Calculated properties

DFT-r2SCAN run on La2CuPd5Al (No. 8) finished: average nearest-neighbor distance for palladium atoms = 2.514 Å, average nearest-neighbor distance for copper atoms = 2.553 Å
DFT-r2SCAN run on Y2Pd3Pt3Si (P1) finished: average nearest-neighbor distance for palladium atoms = 2.394 Å